Computed values

hybrid DFT (HSE06) predicts that Mo$_3$In [Pm$\bar{3}$n, no. 223] has an average DOS within approximately ±0.2 eV of the Fermi level of 0.407 states/eV per atom, a Voigt–Reuss–Hill shear modulus of 102.9 GPa, an E$_{VRH}$ of 269.4 GPa, an elastic stiffness coefficient c$_{11}$ of 425.7 GPa, an elastic stiffness coefficient c$_{12}$ of 139.8 GPa and an elastic stiffness coefficient c$_{44}$ of 82.36 GPa.

PET-MAD-S 1.6+D3(BJ) (machine-learned potential) gives In$_2$AsPSe$_8$ [P1, no. 1] a lowest Γ-point phonon frequency excluding acoustic modes (imaginary reported as negative) of 40.30 cm-1.

LDA (VWN) predicts that rock salt SrO [Fm$\bar{3}$m, no. 225] (under 16 GPa) (remark: doubtful) has a directional harmonic mean hole mass ⟨1/m$_h$*⟩⁻¹ of 0.912 mₑ.

PET-OMat-S (machine-learned potential) predicts that ZrVB$_4$ [Immm, no. 71] has a lowest Γ-point phonon frequency excluding acoustic modes (imaginary reported as negative) of 225.7 cm-1.